Computed values

- SnCdAgLiSe₄ (space group Pc): r2SCAN shear modulus 13 GPa, modulus of elasticity in tension 35 GPa
- Re₂MoTa (space group Fm-3m): r2SCAN shear modulus 148 GPa, modulus of elasticity in tension 384 GPa
- InK₅S₄ (space group Pbca): r2SCAN+rVV10 shear modulus 5 GPa, modulus of elasticity in tension 13 GPa
- Mn₃AsN (space group P-4m2): r2SCAN shear modulus 47 GPa, modulus of elasticity in tension 121 GPa
- InSi2P (space group Pca21): r2SCAN+rVV10 shear modulus 48 GPa, modulus of elasticity in tension 120 GPa
- alpha-mercuric sulfide: r2SCAN+rVV10 shear modulus 15 GPa, modulus of elasticity in tension 37 GPa
- vanadium tetrafluoride (VF₄) (space group P2₁/c): r2SCAN+U+rVV10 shear modulus 24 GPa, modulus of elasticity in tension 57 GPa
- SiB2O5 (space group C2): r2SCAN shear modulus 94 GPa, modulus of elasticity in tension 223 GPa
- In3Ga3As2P4 (space group I-42d): r2SCAN shear modulus 42 GPa, modulus of elasticity in tension 105 GPa
- MoSmBa₂O₆ (space group C2/m): r2SCAN+U shear modulus 42 GPa, modulus of elasticity in tension 115 GPa
- AgSe (space group Pbca): r2SCAN shear modulus 11 GPa, modulus of elasticity in tension 30 GPa
- AlNb₆Sb (space group Pm-3): PBEsol shear modulus 52 GPa, modulus of elasticity in tension 141 GPa
- PdZr₃ (space group Cmcm): r2SCAN shear modulus 31 GPa, modulus of elasticity in tension 86 GPa
- ZnAu2O4 (space group C2/m): r2SCAN shear modulus 37 GPa, modulus of elasticity in tension 104 GPa
- GaMg (space group P4₂/mnm): r2SCAN shear modulus 7 GPa, modulus of elasticity in tension 21 GPa
- ZnGaAlGeAs4 (space group I-4): r2SCAN shear modulus 45 GPa, modulus of elasticity in tension 112 GPa
- Li₂GeSe₃ (space group Cmc2₁): r2SCAN+rVV10 shear modulus 13 GPa, modulus of elasticity in tension 35 GPa
- PtHfO4 (space group Imma): r2SCAN shear modulus 82 GPa, modulus of elasticity in tension 214 GPa
- Hf₃MgC₂N₂ (space group R-3m): r2SCAN shear modulus 162 GPa, modulus of elasticity in tension 388 GPa
- AgSbTe3 (space group R-3m): r2SCAN+D4 shear modulus 17 GPa, modulus of elasticity in tension 47 GPa
- In₃MgNa₂Te₆ (space group R-3m): r2SCAN+rVV10 shear modulus 17 GPa, modulus of elasticity in tension 43 GPa
- NiAg₂La₂O₄ (space group P4/mmm): r2SCAN shear modulus 27 GPa, modulus of elasticity in tension 73 GPa
- InPCl₈ (space group I-4): r2SCAN+rVV10 shear modulus 4 GPa, modulus of elasticity in tension 11 GPa
- Sn₄Ag₃KSi₆As₁₂ (space group R3m): r2SCAN+rVV10 shear modulus 27 GPa, modulus of elasticity in tension 68 GPa
- LaLi₃Sb₂ (space group P-3m1): r2SCAN shear modulus 32 GPa, modulus of elasticity in tension 78 GPa
- GaCoV₆ (space group F4₁32): r2SCAN shear modulus 90 GPa, modulus of elasticity in tension 232 GPa
- CoAsTe (space group P2₁3): r2SCAN shear modulus 93 GPa, modulus of elasticity in tension 220 GPa
- Ga₂MgLi₄ (space group R-3m): r2SCAN shear modulus 20.9 GPa, modulus of elasticity in tension 51.3 GPa
- MgAg₂GeTe₄ (space group R-3m): r2SCAN+rVV10 shear modulus 20 GPa, modulus of elasticity in tension 54 GPa
- Na4Zn3V3O12Cl (space group R3c): r2SCAN shear modulus 14 GPa, modulus of elasticity in tension 37 GPa
- IrCo₃O₆ (space group R3): r2SCAN shear modulus 143 GPa, modulus of elasticity in tension 366 GPa
- La₂CaBaO₂F₆ (space group R3m): r2SCAN shear modulus 39 GPa, modulus of elasticity in tension 103 GPa